amorphous mixed oxide of indium, gallium and zinc in the atomic proportions 4:2:3, H atom (neighbours Zn at 1.75 Å (which has 3 O), In at 1.96 Å (3 O); nearest O at 2.61 and 2.67 Å) at an O vacancy holding one H (charge 0; as H on metal; the missing O was bonded to 2 In and 1 Zn; nearest metals In at 1.8 Å, Zn at 2.0 Å, In at 2.2 Å, In at 3.5 Å and Ga at 3.5 Å) / HSE06 on r²SCAN geometries (remark: not checked against measurements; a learned potential made the glass; it may ionize in a larger cell; this form is never the stable one in HSE06) / ¹H a_iso 370 MHz / smallest-magnitude principal value of the ¹H hyperfine tensor 366 MHz / second-strongest principal hyperfine coupling to the hydrogen-1 nucleus 367 MHz / largest-magnitude principal value of the ¹H hyperfine tensor 375 MHz
bare (110) face of InP, N atom (in C2H6N; bonded to 2 C, and to In of the surface) of the adsorbed product of the step Hf(NMe2)4 → Hf(NMe2)3* + NMe2*, coverage 0.68 per nm² / PBEsol ΔSCF on r²SCAN+rVV10 geometries (remark: not checked against measurements; the product may have lower forms) / N 1s core-level shift with respect to N bound to 2 C and Hf in gas-phase Hf(NMe2)4 -1.08 eV
β-gallium(III) oxide, W replacing Ga, on the Ga site with 6 O neighbours at a mean 2.00 Å, net spin 2 μB at charge +1 and 3 μB at charge 0 / HSE06 + one-dimensional multiphonon theory (remark: the carrier changes its orbital on the way; other routes probably dominate; such values missed their lab check badly, and real capture can be far faster) / direct multiphonon electron capture cross-section at room temperature, charge state +1 3.4e-16 cm² / direct multiphonon electron capture cross-section at 150 K, charge state +1 1.2e-16 cm² / direct multiphonon electron capture cross-section at 450 K, charge state +1 7.8e-16 cm² / nonradiative electron capture coefficient at room temperature, direct multiphonon emission, for a center initially in charge state +1 7.7e-09 cm³/s / activation energy of the electron capture cross-section near 300 K, charge state +1 0.06 eV
atomic sulfur on clean p(2×2)-reconstructed Ge(100) with asymmetric dimers, coverage 0.78 per nm² / rev-vdW-DF2//r²SCAN+rVV10 (remark: the same calculation in r2SCAN+rVV10 missed its lab check) / adsorption energy E_ads (negative = exothermic) -3.90 eV
α-cristobalite SiO2(101) with 4.9 single silanols per nm², ordered monolayer of the silanetriol C11H26O3Si (O-H* + R-Si(OH)3 → O-Si(OH)2R* + H2O, R = undecyl), 2.45 molecules per nm², 1 per cell / rev-vdW-DF2 (remark: not checked against measurements; the silanes aren't cross-linked) / reaction energy per molecule relative to the uncoated surface and gas-phase molecules (negative = favorable) -1.48 eV / monolayer formation energy per unit area from the uncoated surface and the gas (negative if favourable) -3.6 eV/nm²
BN (space group F-43m), C on N's site next to a vacancy of N, in its lowest form at each charge / DD-r²SCAN (remark: not checked against measurements) / lowest principal value of the elastic dipole tensor for q = +1, EF = E_VBM (positive = expansive) 6.5 eV / middle principal elastic dipole moment at charge +1, Fermi level at VBM (sign convention: positive expands the crystal) 9.3 eV / elastic dipole tensor, max. principal value (q = +1, EF at VBM, > 0 for expansion) 11.8 eV
gaseous Rh(EtCp) / ωB97M-V//ωB97X-D3(BJ) (remark: the singlet is spin-contaminated, so the true gap may be twice this) / singlet energy relative to the triplet 26.9 kJ/mol
MoSi₂ (molybdenum disilicide) (space group I4/mmm), F interstitial / RPBE (remark: not checked against measurements) / E_f − E_f,min for F sites, Mo-rich limit bounded by zero native defect formation energy 3.48 eV / E_f − E_f,min for F sites, Si-rich limit bounded by zero native defect formation energy 4.09 eV / defect formation energy relative to the lowest-energy F site, with chemical potentials halfway between their extremes 2.14 eV
an extra Na atom in amorphous InGaZnO4, charge +1, mean over cells / r²SCAN (remark: a learned potential made the glass) / Bader charge of Na at the migration saddle point 0.85 e / total magnetization at the diffusion saddle point 0 μB / closest-atom distance from Na in the transition-state configuration for migration 2.09 Å / host strain energy at the saddle point of the hop 1.97 eV
sinoite (disilicon dinitride oxide), Fe interstitial / DD-RSH-CAM (remark: a lower state may be missing; this method missed its lab check on levels) / luminescence band width at room temperature for capture of a hole by the defect with charge +1 0.64 eV
gaseous GeFBr, name: bromofluorogermylene / CCSD(T)//ωB97X-D3(BJ) (remark: not checked against measurements) / adiabatic ionization potential 10.40 eV / electron affinity (vertical) 1.01 eV / adiabatic electron affinity Eea 1.23 eV / anion VDE 1.46 eV
amorphous In-Ga-Zn oxide (In:Ga:Zn = 1:1:4), O atom (bonded to 1 In and 3 Zn; 3.25 Å from the defect) at an O vacancy holding two H (charge +2; as one H on metal and a hydroxyl; the missing O was bonded to 4 Zn; nearest metals Zn at 2.0 Å, Zn at 2.3 Å, Zn at 2.3 Å, Zn at 2.3 Å and Zn at 3.5 Å) / LAK on r²SCAN geometries (remark: such values missed their lab check; a learned potential made the glass) / ¹⁷O quadrupole coupling constant (C_Q) 1.63 MHz
sapphire (aluminum oxide), P replacing Al, charge +1, spin 1/2, about C3 symmetry, nucleus: P with 3 O at 1.64 Å, part of the defect and with the most spin / PBEsol on HSE06 geometries (remark: this charge is never the stable one) / atomic spin population (Voronoi partitioning) 0.439 electrons
Lu₃NiGa₅ (space group P6̄2m), r2SCAN structure / r²SCAN with spin–orbit coupling + Boltzmann transport with a constant relaxation time (remark: the same calculation in r2SCAN missed its lab check on Hall coefficients for a constant mean free path; the mean Hall coefficient's sign depends on the scattering that is assumed) / initial slope dρ_H/dB of the ordinary Hall resistivity for B ∥ a at 295 K (negative if electron-like) 6.32 ×10⁻¹⁰ m³/C / weak-field ordinary Hall constant at 295 K for a c-axis field (positive if hole-like) -1.23 ×10⁻¹⁰ m³/C / directionally averaged low-field Hall coefficient R0 at T = 295 K 3.80 ×10⁻¹⁰ m³/C
a-InGaZnO₄ (low density, 5.53 g/cc), In atom (bonded to 6 O; to 5 O without the defect; 3.61 Å from the defect) at an O vacancy holding one H (charge +1; as H on metal; the missing O was bonded to 1 In, 2 Ga and 1 Zn; nearest metals Ga at 1.7 Å, In at 2.5 Å, Ga at 2.6 Å, Zn at 2.7 Å and Ga at 3.4 Å) / r²SCAN (remark: not checked against measurements; a learned potential made the glass; without the cell's charged background, about 0.2 eV higher per unit of positive charge; with the core hole its sign may differ) / ΔEB(In 1s, initial state) with respect to the pristine-film In average -0.29 eV / initial-state ΔBE(In 1s) vs. the same atom without the defect -0.15 eV
the gas-phase reaction WF6 + H2 → WHF5 + HF / transition-state theory on ωB97M(2)//PBE0-D3(BJ) (remark: not checked against measurements) / log10 k_eff (s⁻¹) per molecule at 100 Pa co-reactant pressure and 200 °C -16.1 / log10 k_eff (s⁻¹) per molecule at 100 Pa co-reactant pressure and 300 °C -12.5 / log10 k_eff (s⁻¹) per molecule at 100 Pa co-reactant pressure and 400 °C -9.9